Compound	Symmetry	Case	Theory	Result
KMg4PAs2	No. 123	P = 1 GPa	DFT (r2SCAN)	mean electron effective mass 0.40 m_e
Lu5BiSe4	No. 71	-	DFT (PBEsol)	formation energy -1.42 eV/atom
Ge2H6O2Te	No. 63	-	HSE03	computed smallest direct gap 3.365 eV
Ba2SrCl6	No. 189	same cell size and shape as Ba2SrBr6	DFT (r2SCAN)	mean distance to the nearest neighbour 3.287 Å; mean distance from the Cl site to its first shell of neighbours 3.619 Å